DFT results

formula, symmetry, theory, remark, result
VRbCl6, C2/m, r2SCAN, doubtful, hole effective mass mh* harmonically averaged over directions 3.286 m0
SbN9, R-3, LDA, -, hole effective mass mh* harmonically averaged over directions 1.682 m0
ZrMo2S8, P-3m1, r2SCAN+D3(BJ), -, hole effective mass mh* harmonically averaged over directions 0.716 m0
AlInSc2N4, Cm, PBEsol, -, hole effective mass mh* harmonically averaged over directions 0.519 m0; GH 133.5 GPa; Hill Young's modulus EH 330.1 GPa; VRH Poisson's ratio 0.236; longitudinal wave speed cL in a polycrystal 8.381 km/s